Calculations on a nitrogen dopant on an oxygen site next to antisite zinc on the gallium sublattice (NO–ZnGa) in ZnGaInO4 in No. 10 (Ga and Zn ordered in rows, charge +1, spin 1/2, on the O site with 2 Ga and 2 Zn at a mean 1.99 Å, about Cs symmetry, nucleus: O with 1 N at 1.35 Å and 1 In at 2.14 Å, 1.35 Å from the atom with the most spin) with PBEsol on HSE06 geometries (remark: this charge is never the stable one) yield an isotropic hyperfine parameter a for ¹⁷O of -15.0 MHz, a ¹⁷O dipolar hyperfine coupling T (A∥ = a_iso + 2T) of -53.4 MHz, an oxygen-17 quadrupole coupling constant (QCC) of -10.6 MHz and a Voronoi spin population of the atom of 0.322 electrons.

Calculations on the etch step (*O)3Si(CH3) + HF(g) + H2O(g) → (*O)3SiF + CH4(g) + H2O(g) (HF replacing CH3, with H2O as the proton's relay) on amorphous SiO2 with 4.1 Si-CH3 per nm² (initial first coordination shell of one Si: O at 1.62, 1.64, 1.67 Å and C at 1.85 Å, in-plane cell area 1.45 nm²) with ωB97M-V//r2SCAN+rVV10 (remark: r2SCAN+rVV10 missed its lab check on barriers; a lower path may exist; may include the release of crowding strain; one patch of a glass that a learned potential made; one site of one small amorphous model) yield an intrinsic barrier from the adsorbed state of 2.41 eV, a transition-state energy relative to the separated reactants of 1.47 eV and a barrier for the reverse step, starting from the adsorbed products of 3.48 eV.

With vdW-DF2, we obtain for NMe3 adsorbed on Ru(0001), with a quarter layer of O in hcp hollows (2×2) (coverage 0.99 × 10¹⁴ cm⁻², molecular state) (remark: not checked against measurements) an Ead (negative values indicate attraction to the surface) of -1.04 eV.

With r2SCAN ΔSCF on r2SCAN+rVV10 geometries, we obtain for a surface Hf atom (bonded to 6 O, and to Cl of the adsorbate; 3.1 Å below the adsorbate-free surface's top heavy atom) beside the adsorbed product of the step O-H* + HfCl4 → O-HfCl3* + HCl on amorphous HfO2 surface with OH at an areal density of 6.7 nm⁻² (surface concentration Γ = 0.84 nm⁻²) (remark: its lab check passed, but had no case like this; one small patch, and a learned potential made the glass; the product may have lower forms; less sure for a transition metal in a compound) an EB(Hf 4f7/2) − EB(substrate Hf 4f7/2) of 0.54 eV, a ΔBE_initial(Hf 4f7/2) vs. substrate peak of 0.48 eV and a final-state (screening) contribution to the Hf 4f7/2 binding energy shift from the substrate line of 0.06 eV.